exchange reaction RuOF4(g) + Al(CH3)2Cl(g) → RuOClF3(g) + Al(CH3)2F(g) by transition-state theory with Eckart tunneling on PBE0-D3(BJ)//ωB97X-D3(BJ) (remark: not checked against measurements; overstated, as the saddle lies below the reactants) => log10 k_HPL at 100 °C (k in cm³/molecule/s) -10.1, log10 k_HPL at 200 °C (k in cm³/molecule/s) -10.9, log10 k_HPL at 300 °C (k in cm³/molecule/s) -11.6, log10 k_HPL at 400 °C (k in cm³/molecule/s) -12.0
VC (vanadium(IV) carbide) [Fm-3m], B hopping between interstitial positions by DFT (r2SCAN) (remark: not checked against measurements; run without spin, though r2SCAN would give the crystal moments) => activation barrier for 3D migration neglecting zero-point vibrational energy 2.24 eV, zero-point-corrected energy barrier to three-dimensional migration 2.24 eV
amorphous mixed oxide of indium, gallium and zinc in the atomic proportions 2:3:1, H atom (neighbours Ga at 1.58 Å (which has 4 O); nearest O at 2.49 and 2.52 Å; H at 2.03 Å) at an O vacancy holding two H (charge 0; as two H on metals; the missing O was bonded to 1 In, 2 Ga and 1 Zn; nearest metals Ga at 2.0 Å, Ga at 2.2 Å, In at 2.3 Å, Zn at 2.8 Å and Ga at 3.4 Å) by HSE06 on r2SCAN geometries (remark: such values missed their lab check, which had only other elements; a learned potential made the glass) => C_Q(²H) 0.073 MHz, quadrupole asymmetry parameter η 0.03
PtF2(a) → PtF(a) + F(a) on the Pt(111) facet by optB88-vdW//rev-vdW-DF2 (remark: this method puts whole depositions too far uphill) => reaction energy for separately adsorbed reactants and products 0.04 eV
H-terminated Ge(100)-(2×1) (one H per dimer atom), band of the symmetric N-C stretch of CH3 bonded to N (3 modes per cell) at the reacting site after the step Ge-H* + Hf(NMe2)4 → Ge-Hf(NMe2)3* + HNMe2, supercell cross-section 1.3 nm² by rev-vdW-DF2 (remark: not checked against measurements; the product may have lower forms) => IR band intensity per simulation cell (electric field along the surface normal) 17 km/mol
Ag in place of one Ti atom 3.8 Å below the Si/Ti-terminated Ti5Si3(0001) surface by r2SCAN+rVV10 on rescaled rev-vdW-DF2 geometries (remark: the same calculation in rev-vdW-DF2 missed its lab check on pure metals; the slab may have a lower magnetic state) => formation energy of substitutional Ag on the Ti site (referenced to the elemental solids) 2.34 eV
Si(111) surface covered with adsorbed hydrogen, reaction Si(SiH3)4(g) + H* → Si(SiH3)3* + SiH4(g) (exchange with a surface group; the two bonds swap partners) at a surface Si atom, periodic surface cell, 1.15 nm² by HSE06-D3(BJ)//r2SCAN+rVV10 (remark: not checked against measurements) => Ea from the adsorbed state 2.52 eV, ΔETS with reactants at infinite separation as reference 1.98 eV, Ea,rev (from adsorbed products) 2.84 eV, energetic span δE, max(Ej − Ei) with state j after state i, desorption included 2.52 eV
ZnMgSe2 [P-4m2], Ag_Zn defect, chemically ordered alloy by hybrid DFT (HSE06) => zero-phonon line for electron capture in charge state 0 2.24 eV, reorganisation energy λ for electron capture by a centre of charge 0 0.25 eV, mean phonon energy ħω for electron capture at q = 0 31 meV, lower-bound estimate of the Huang–Rhys parameter S for electron trapping in charge state 0 7.9, classical barrier height Eb for radiationless electron capture at defect charge 0 4.01 eV, luminescence band maximum for radiative capture of an electron by the defect with charge 0 1.99 eV